First-principles data

| formula | space group | system | functional | remark | result |
|---|---|---|---|---|---|
| vapor-phase BCl3 addition to MoO2F2 producing MoO(BCl2O)ClF2 | - | - | transition-state theory with Eckart tunneling on PBE0-D3(BJ)//ωB97X-D3(BJ) | not checked against measurements; a lower saddle may exist; may be far slower at low pressure | log10 k at 100 °C (high-pressure limit, k in cm³ molecule⁻¹ s⁻¹) -16.7; log10 k at 200 °C (high-pressure limit, k in cm³ molecule⁻¹ s⁻¹) -16.2; log10 k at 300 °C (high-pressure limit, k in cm³ molecule⁻¹ s⁻¹) -15.9; log10 k at 400 °C (high-pressure limit, k in cm³ molecule⁻¹ s⁻¹) -15.6 |
| reaction NbF5(NH3)(g) + e⁻ → NbF5(g) + NH3⁺(g) + 2e⁻ | - | - | PBE0-D3(BJ)//ωB97X-D3(BJ) | not checked against measurements | thermochemical reaction threshold ΔE(0 K) 11.16 eV |
| Ga-N bond breaking by Cl⁻(aq) in GaN modeled as a Ga(OH)2(H2O)-NHGa(OH)2(H2O) cluster | - | 3 extra explicit H2O, [etchant] = 1 M, incoming ligand coordinates to the metal first | ωB97M-V/SMD//B3LYP-D4 | this method missed its lab check; the metal has fewer neighbors than in many solids, so may react far more easily than its film; the metal may hold too few waters; ωB97M-V's barriers on metals are below measured ones; forms with a further bridge, which can be much lower, were left out | effective activation Gibbs energy at 25 °C (maximum rise above the lowest preceding minimum, reactants included) 53.3 kJ mol⁻¹; log10(k_Eyring/s⁻¹) per bond at 25 °C with 1 mol/L etchant 3.5 |
| reaction WH(Cp)* → W(Cp)* + H* on W(110) | - | - | RPBE//rev-vdW-DF2 | this method puts whole depositions too far uphill | ΔE_rxn (species adsorbed separately) 0.05 eV |
| the reaction SiHF3* → SiHF2* + F* on Si-terminated hexagonal MoSi2(10-11) | - | - | RPBE//rev-vdW-DF2 | not checked against measurements; the surface itself rearranges; a pose with a barely broken bond is lower | ΔE_rxn (species adsorbed separately) 0.38 eV |
| RhCl(PF3)2* → RhCl(PF3)* + PF3* on Rh(111) precovered with 5.1 H atoms/nm² | - | periodic surface cell of 1.57 square nanometres | rev-vdW-DF2 | - | breaking Rh-P bond distance at the TS 3.16 angstrom; imaginary frequency of the transition state (magnitude, rigid slab) 89 cm⁻¹; net charge on the adsorbate at the saddle point (Bader partitioning) -0.21 e; zero-point energy correction to the forward activation energy -0.01 eV |
| a free-standing (110) film of 5 cation layers cut from polar orthorhombic (Pca21) Hf0.5Zr0.5O2 | - | polar axis c, Hf and Zr in alternate planes, bare | LDA on r²SCAN+rVV10 geometries | not checked against measurements | E_surf (mean of both faces) 1.94 J m⁻²; energy with respect to the bulk monoclinic (P21/c) phase 937.4 meV per cation; E_rel of the parent crystal (reference: bulk monoclinic P21/c) 43.9 meV per cation; magnitude of the vacuum-level offset between the two faces 0.26 eV |
| 1,3-dimethylimidazol-2-ylidene adsorbed on bare β-Mo2N(001) | - | not dissociated, surface concentration 0.69E14 cm-2 | r²SCAN+rVV10 | this method missed its lab check; the surface is metastable, as it has a lower form | adsorption energy (negative if bound) -2.79 eV |
| gas-phase proton-transfer reaction RhCl(CO)2 + N2H4 → Rh(NH2NH)(CO)2 + HCl | - | - | CCSD(T)//ωB97X-D3(BJ) | the same calculation in ωB97M-V missed its lab check on activation energies; its basis overbinds saddles with such heavy atoms, so the barrier is probably too low | relative enthalpy ΔH of the singlet TS in step 1 of 2 at 298 K (separated reactants as zero) -58.8 kJ mol⁻¹ |
| INT2 for Ge–O bond cleavage in GeCl2(OH)-OGeH3 (GeO2 cluster model) by aqueous HF2⁻ | - | 3 further explicit waters, etchant at 1 mol/L, associative path; at this point: adduct | ωB97M-V/SMD//B3LYP-D4 | - | bond order (Wiberg) of the Ge–O linkage to the departing fragment 0.45; partial charge on the central Ge from IAO population analysis 1.50 e; q_IAO(leaving O) -0.78 e |
| B1 zirconium nitride | - | O substitutional on N (ON) | DFT-PBEsol | not checked against measurements | V_rel 0.2 Å³; slope of the defect formation energy versus biaxial strain in the (001) plane (tensile positive) -4 meV/%; formation energy change per unit tensile strain under [100] uniaxial stress -2 meV/% |
| Y- and Ta-codoped o-HfO2 (Pca2₁), Y at 12.5% and Ta at 12.5% of the cation sublattice | - | no applied stress, random alloy modelled by one Hf24Y4Ta4O64 SQS, single-domain, axis convention: 1 the longest axis, 3 parallel to P on the fluorite-referenced branch | r²SCAN+rVV10 | - | e33 (clamped-ion) 0.62 C/m²; internal-strain term of e33 -2.18 C/m²; clamped-ion elastic stiffness C33 446 GPa |
| rhombohedral perovskite LAO | - | F–H defect pair (F_{O}–H_{i}), charge-state-specific ground-state geometry | DFT-HSE06 | rough, as the host's stress is far from linear; not checked against measurements | hydrostatic strain-induced shift in formation energy for charge state q = 0 at ΔV/V = -1.5% 166 meV; hydrostatic strain-induced shift in formation energy for charge state q = 0 at ΔV/V = +1.5% -170 meV; formation enthalpy change of the defect in charge state 0 with +2% equibiaxial strain in the (001) plane -474 meV; E_form(ε = -1%) − E_form(ε = 0), uniaxial σ ∥ [100], q = 0, lowest-energy orientation -36 meV |
| Ga vacancy with extra H near the interface of a-Al2O3 deposited on a-InGa3Zn2O8 | - | 2.2 Å into the a-InGa3Zn2O8 from interface 1 | DFT-r2SCAN | one site in one model; includes a wider rearrangement of the stack; not checked against measurements | dissociation energy for release of a free H atom, defect charge q = +1 in both initial and final states 4.71 eV; dissociation energy for release of a free H atom, defect charge q = 0 in both initial and final states 4.49 eV |
| adsorbed NH2NH on Ir(111) | - | - | rev-vdW-DF2 | this method missed its lab check | energy of formation from NH3(g) and H2(g) 0.34 eV |
| gas-phase negative ion formation via e⁻ + SiF3Cl → SiF3 + Cl⁻ | - | - | r²SCAN-D4//ωB97X-D3(BJ) | not checked against measurements | thermochemical reaction threshold ΔE(0 K) 1.36 eV |
| gas-phase reaction SnMe3(nBu) → SnMe3 + nBu | - | - | a collision-limit estimate on ωB97M-V//PBE0-D3(BJ) | not checked against measurements | upper limit of log10 k∞ (k∞ in s⁻¹) at 200 °C -11.0; upper limit of log10 k∞ (k∞ in s⁻¹) at 300 °C -5.6; upper limit of log10 k∞ (k∞ in s⁻¹) at 400 °C -1.8 |
| the gas-phase protolysis ZrF4 + N2H4 → Zr(NH2NH)F3 + HF | - | - | PBE0-D3(BJ)//ωB97X-D3(BJ) | the same calculation in ωB97M-V missed its lab check on activation energies; the saddle lies below the separated products | enthalpy of activation at 298 K (singlet pathway, from separated reactants) 27.7 kJ mol⁻¹ |
| amorphous HfO2 with 6.7 OH per nm² | - | C atom (bonded to H and 2 N; C-N 1.33 to 1.35 Å) of intact adsorbed 1,2,4-triazole, coverage 0.84 per nm² | r²SCAN+rVV10 | one small patch, and a learned potential made the glass | carbon–hydrogen bond length 1.08 angstrom; height along the surface normal, measured from the adsorbate-free slab's topmost heavy atom -1.0 angstrom |
| bare (10-10) face of hexagonal wurtzite ZnO | - | reaction Zn* + TaF5(g) → [1 Ta in Zn's place, with 3 F adsorbed]* + ZnF2(g) at a top Zn atom (originally bonded to 3 O), in-plane supercell area: 1.34 nm2 | r²SCAN+rVV10 | not checked against measurements | calculated reaction energy of the conversion reaction -0.35 eV |
| non-crystalline InGaZnO4 formed by cooling at 270 kelvin per picosecond | - | O atom (bonded to 2 Ga and 2 Zn; to 2 Ga and 1 Zn without the defect; 2.56 Å from the defect) at an O vacancy holding one H (charge -1; as H on metal; the missing O was bonded to 1 In and 2 Ga; nearest metals Ga at 1.7 Å, Ga at 1.8 Å, In at 2.5 Å, Ga at 3.4 Å and Zn at 3.4 Å) | LAK on r²SCAN geometries | such values missed their lab check; a learned potential made the glass; metals trap two of the electrons, and in HSE06 such forms are almost never as stable as charge +1; includes a lasting rearrangement of the glass | ¹⁷O QCC (C_Q) 3.24 MHz |
| beryllium-doped tetragonal HfO2 (space group P42/nmc) with Be on 3.12% of its cation sites and compensating vacancies on 1.56% of its O sites | - | εxx = εyy = 0% referred to the polar phase's (111) plane, this phase's own lowest-energy orientation, one SQS realization, Hf31BeO63 | r²SCAN+rVV10 | the tetragonal cell is distorted, and is tetragonal only on average | mean Born effective charge on Be atoms 2.02 e; mean Born effective charge on Hf atoms 5.19 e; mean Born effective charge on O atoms -2.59 e |
| methylated amorphous SiO2 (a model of SiOCH), with 2.8 Si-CH3 and 1.4 OH per nm², carrying the product of Ru(chd)(CO)3 → Ru(chd)(CO)2* + CO | - | reaction Ru(chd)(CO)2* + H2 → Ru(chd)(CO)(H2)* + CO, 1.45 nm² periodic slab model | HSE06-D3(BJ)//r²SCAN+rVV10 | not checked against measurements; an approximate top, which may be no true saddle; an unconfirmed saddle; one patch of a glass that a learned potential made; the slab may have a lower form | Ea from the adsorbed state 1.35 eV; TS energy relative to separated reactants 1.25 eV |
| a shorted capacitor of tetragonal (P4mm) KNbO3 (001) between Rh(001) electrodes | - | 17 cation planes thick, ending in NbO2, fcc Rh strained to fit the film, abrupt single-domain model, planes counted from the interface that the polarization points away from | r²SCAN+rVV10 | not checked against measurements | average cation Bader charge in cation layer 7 2.86 e; average cation Bader charge in cation layer 8 0.83 e; average cation Bader charge in cation layer 9 2.86 e; average cation Bader charge in cation layer 10 0.83 e; average cation Bader charge in cation layer 11 2.86 e; average cation Bader charge in cation layer 12 0.83 e |
| Ni2Al3 | P-3m1 | Co on Al's site, the 1a Al site | PBEsol + defect scattering theory | not checked against measurements; the functionals differ widely | direction-averaged residual resistivity per atomic percent in the dilute limit 20.2 μΩ cm per at.% |
| anatase polymorph of TiO2 with 2 Ga and 2 Ta incorporated substitutionally at Ti sites for every 8 formula units | - | lowest in energy of the arrangements tried, cell shape and volume relaxed | HSE06 on r²SCAN+rVV10 geometries | the same calculation in r2SCAN+rVV10 missed its lab check; these methods wrongly put other TiO2 phases below rutile | ΔE vs. rutile -62.4 meV per formula unit |
| Al-doped polar orthorhombic HfO2 (Pca2₁) with Al on 12.5% of cation sites and charge-compensating vacancies on 3.12% of O sites | - | (111) film, -2% biaxial strain, one Hf28Al4O62 SQS | DFT-PBEsol | not checked against measurements; a more distorted form of the stress-free polar phase is lower | a-axis lattice constant 5.190 angstrom; lattice constant b 4.939 angstrom; c-axis lattice parameter 4.985 angstrom |
| non-crystalline In–Ga–Zn oxide with [In]:[Ga]:[Zn] = 3:2:1 | - | In atom (bonded to 6 O; 3.82 Å from the defect) at interstitial H (charge -1; as H on metal; nearest metals In at 1.9 Å, In at 2.0 Å, Ga at 2.8 Å, Ga at 3.0 Å and In at 3.5 Å) | LAK on r²SCAN geometries | such values missed their lab check, which had only other elements; a learned potential made the glass; the structure isn't a minimum in HSE06; usually not the lowest form at this charge | ¹¹⁵In nuclear quadrupole coupling constant (C_Q) -167 MHz |
| non-crystalline HfO2 on top of a single WSe2 monolayer | - | Se atom (bonded to 3 W at 2.51 to 2.52 Å; 1.6 Å into the monolayer WSe2 from the interface) in a stack | PBEsol ΔSCF on HSE06+D3(BJ) geometries | atoms' shifts narrowly missed their lab check; one small model of the interface | core-level Se 3d binding-energy shift (relative to the mean line inside the monolayer WSe2) 0.01 eV; initial-state part of the Se 3d shift (relative to the mean line inside the monolayer WSe2) 0.01 eV; final-state (screening) part of the Se 3d shift (relative to the mean line inside the monolayer WSe2) 0.00 eV |
| polar orthorhombic (Pca21) Hf0.5Zr0.5O2 with Yb on 12.5% of the cation sites and compensating vacancies on 3.12% of the O sites | - | stress-free, one quasi-random Hf14Zr14Yb4O62 cell, uniform polarization reversal with the polar and spacer layers swapping roles | r²SCAN+rVV10 | this method missed its lab check; real films switch at far lower fields | homogeneous-switching coercive field from the path's steepest slope, forward 6.3 MV/cm; intrinsic switching field from the maximum slope of the energy path, backward 2.8 MV/cm |
| Ce-substituted Pca2₁ Hf0.5Zr0.5O2, 6.25% of cation sites | - | film orientation (111), biaxial strain +1%, alloy model: one Hf15Zr15Ce2O64 SQS, domain state: single, tensor axes: 1 = long axis, 3 = P direction from the fluorite reference | r²SCAN+rVV10 | not checked against measurements | elastic modulus C11 347 GPa; elastic modulus C22 386 GPa; elastic modulus C33 377 GPa; elastic modulus C23 126 GPa; elastic modulus C13 102 GPa; elastic modulus C12 134 GPa |
| amorphous-phase Si4O5N2 | - | one Cl2 molecule | rev-vdW-DF2 on r²SCAN+rVV10 geometries | not checked against measurements; a learned potential made the glass; for the intact gas, which may also react with the glass | solution energy at the most stable site (relative to the free gas, negative if bound, median of 5 cells) -0.01 eV |